DFT results

Pt migration along the Σ5 (210)[001] symmetric tilt grain boundary in fcc Cu; DFT (r2SCAN) (remark: this method missed its lab check); activation energy for diffusion along [001] (including any defect formation energy): 1.27 eV; activation energy for diffusion along [1-20] (including any defect formation energy): 1.32 eV; change in diffusion activation energy from bulk to boundary (direction of lowest activation energy): -1.04 eV; minimum Q<sub>gb</sub> plus segregation energy, relative to lattice diffusion: -1.39 eV
Mo self-diffusion along the Σ7 (321)[-111] symmetric tilt grain boundary in bcc Mo; RPBE (remark: the same calculation in r2SCAN missed its lab check); activation energy for diffusion along [-111] (including any defect formation energy): 2.11 eV; activation energy for diffusion along [1-45] (including any defect formation energy): 2.96 eV; change in diffusion activation energy from bulk to boundary (direction of lowest activation energy): -1.84 eV
Al self-diffusion along the Σ11 (113)[1-10] symmetric tilt grain boundary in fcc Al; RPBE (remark: the same calculation in r2SCAN missed its lab check); activation energy for diffusion along [1-10] (including any defect formation energy): 0.77 eV; activation energy for diffusion along [33-2] (including any defect formation energy): 1.12 eV
O migration along the Σ5 (210)[001] symmetric tilt grain boundary in fcc Rh; DFT (PBEsol) (remark: the same calculation in r2SCAN missed its lab check); activation energy for diffusion along [001] (including any defect formation energy): 0.89 eV; activation energy for diffusion along [1-20] (including any defect formation energy): 1.14 eV; change in diffusion activation energy from bulk to boundary (direction of lowest activation energy): -0.59 eV; minimum Q<sub>gb</sub> plus segregation energy, relative to lattice diffusion: -2.24 eV
W self-diffusion along the Σ13 (431)[-111] symmetric tilt grain boundary in bcc W; DFT (PBEsol) (remark: the same calculation in r2SCAN missed its lab check); activation energy for diffusion along [-111] (including any defect formation energy): 3.18 eV; activation energy for diffusion along [2-57] (including any defect formation energy): 3.18 eV; change in diffusion activation energy from bulk to boundary (direction of lowest activation energy): -1.96 eV
Ga migration along the Σ5 (310)[001] symmetric tilt grain boundary in fcc Au; DFT (r2SCAN) (remark: this method missed its lab check); activation energy for diffusion along [001] (including any defect formation energy): 0.54 eV; activation energy for diffusion along [1-30] (including any defect formation energy): 0.68 eV; change in diffusion activation energy from bulk to boundary (direction of lowest activation energy): -0.09 eV; minimum Q<sub>gb</sub> plus segregation energy, relative to lattice diffusion: -0.65 eV